Simulation summary

r2SCAN predicts that the lithium barium copper antimonide LiBa2Cu3Sb4 [No. 115] has a ⟨ε2^inter⟩ (800–2500 nm) of 11.
r2SCAN predicts that the lanthanum palladium phosphide La2Pd6P3 [No. 189] has a ⟨ε2^inter⟩ (800–2500 nm) of 30.
r2SCAN gives TmMgSn intermetallic [No. 139] a ⟨ε2^inter⟩ (800–2500 nm) of 23.
r2SCAN predicts that the scandium zirconium silicide Sc3ZrSi8 [No. 25] has a ⟨ε2^inter⟩ (800–2500 nm) of 29.
r2SCAN predicts that Sr3Rh2Cu intermetallic [No. 167] has a ⟨ε2^inter⟩ (800–2500 nm) of 15.
r2SCAN predicts that Pd3CuAu12 intermetallic [No. 123] has a ⟨ε2^inter⟩ (800–2500 nm) of 14.
r2SCAN+rVV10 predicts that the tantalum nickel selenide TaNiSe3 [No. 40] has a ⟨ε2^inter⟩ (800–2500 nm) of 15.
r2SCAN gives Mg8In3Bi2 intermetallic [No. 65] a ⟨ε2^inter⟩ (800–2500 nm) of 27.
r2SCAN predicts that Ba2Pt2Cu intermetallic [No. 71] has a ⟨ε2^inter⟩ (800–2500 nm) of 19.
r2SCAN gives CuAu3ZnGa intermetallic [No. 11] a ⟨ε2^inter⟩ (800–2500 nm) of 54.
r2SCAN gives Pd7Cu3 [C2/m] a ⟨ε2^inter⟩ (800–2500 nm) of 46.
r2SCAN predicts that Sc2NbRu3 [Cmmm] has a ⟨ε2^inter⟩ (800–2500 nm) of 16.
r2SCAN predicts that HfRhPt2 intermetallic [No. 123] has a ⟨ε2^inter⟩ (800–2500 nm) of 22.
r2SCAN predicts that CaPt2Si3 [C2/m] has a ⟨ε2^inter⟩ (800–2500 nm) of 31.
r2SCAN gives YSc2PtGa3Ge2 [Amm2] a ⟨ε2^inter⟩ (800–2500 nm) of 23.
r2SCAN predicts that Zr3MoRh2 intermetallic [No. 123] has a ⟨ε2^inter⟩ (800–2500 nm) of 48.